ωB97X-D3(BJ) run on activated complex in the gas-phase protolytic reaction between WOCl3F and HCl that yields WOCl4 and HF, via the spin-singlet route finished: distance between the H and F atoms of the bond being made = 1.13 Å, Mayer bond index for the forming H-F bond = 0.49
ωB97X-D3(BJ) run on the transition state of the gas-phase protolysis PtF6 + HCl → PtClF5 + HF, triplet path, step 1 of 2 finished: d(H–F) for the bond formed by the reaction = 2.16 Å, Mayer bond order for the hydrogen–fluorine bond established in the course of the reaction = 0.00
ωB97X-D3(BJ) run on the transition state of the gas-phase protolysis MoOF4 + (CH3)2NNH2 → MoO(CH3N(CH3)NH)F3 + HF, singlet path finished: distance between the H and F atoms of the bond being made = 1.19 Å, Mayer bond index for the forming H-F bond = 0.46
ωB97X-D3(BJ) run on activated complex in the gas-phase protolytic reaction between WF6 and CH3CH2OH that yields W(CH3CH2O)F5 and HF, via the spin-singlet route finished: distance between the H and F atoms of the bond being made = 1.08 Å, Mayer bond index for the forming H-F bond = 0.60